DFT results

Compound; Case; Functional; Remark; O 1s XPS binding energy shift (initial-state approximation) referenced to the mean of all O sites in the defect-free film [eV]; ΔE_B(O 1s, initial state) with respect to the same site in the defect-free cell [eV]
a-InGaZnO4 obtained at a quenching rate of 3 K ps⁻¹; "O atom (bonded to 3 In and 1 Zn; 3.32 Å from the defect) at an O vacancy (charge 0; the missing O was bonded to 2 In and 1 Zn; nearest metals In at 1.8 Å, In at 1.9 Å, Zn at 2.0 Å, Ga at 3.0 Å and Zn at 3.4 Å)"; r²SCAN; "not checked against measurements; a learned potential made the glass; with the core hole its sign may differ"; -0.28; 0.06